First-principles data

1. W2SSe2Te (space group P3m1), P3m1 order with 10% unlike pairs: r2SCAN (remark: doubtful: it includes the strain energy of another functional's geometry) energy relative to the P3m1 order with 0% unlike pairs 4.752 meV/atom